{"compound": "Rb3NaAuICl2", "space_group": "Pm", "method": "r2SCAN+D3(BJ)-ATM", "lowest zone-center optical phonon frequency (negative if imaginary) [1/cm]": 28.33, "average ε_∞": 2.859, "mean long-wavelength refractive index": 1.691}
{"compound": "Sn3Ag2", "space_group": "P-3m1, #164", "method": "vdW-DF2", "lowest zone-center optical phonon frequency (negative if imaginary) [1/cm]": 30.01}